Task: estimate the EAM (force field) result for Ta5Ti3 [Im-3m].
Answer: longitudinal wave speed cL in a polycrystal 4.329 km s⁻¹, isotropic aggregate VS 2.151 km s⁻¹ and Debye temperature derived from elastic moduli 274.8 K

Task: estimate the PET-OMat-S (machine-learned potential) result for cubic PdP2 (palladium diphosphide) [#205].
Answer: longitudinal wave speed cL in a polycrystal 6.466 km s⁻¹, isotropic aggregate VS 3.671 km s⁻¹ and Debye temperature derived from elastic moduli 483.0 K

Q: What does SevenNet-0 (machine-learned potential) give for CrFe4Rh [F-43m]?
A: The longitudinal wave speed cL in a polycrystal is 5.133 km s⁻¹, the isotropic aggregate VS is 2.660 km s⁻¹ and the Debye temperature derived from elastic moduli is 393.4 K.

Task: estimate the MACE-MPA-0 (machine-learned potential) result for cubic MgMo5Se8 [#216].
Answer: longitudinal wave speed cL in a polycrystal 4.442 km s⁻¹, isotropic aggregate VS 1.546 km s⁻¹ and Debye temperature derived from elastic moduli 187.7 K